Calculated properties

O/TiN(100) at a coverage of 22.4 atoms/nm² on the initially bare surface, recoil ejection of O from the surface, 0.71 nm² slab at 0 K, outermost O launched along the outward normal, 2 bonds to substrate Ti by r2SCAN meta-GGA -> mean length of its O-Ti bonds to the surface (before the kick) 1.81 Å, Bader charge of the kicked O (before the kick) -1.04 e, mean Bader charge of the Ti bonded to it (before the kick) 2.13 e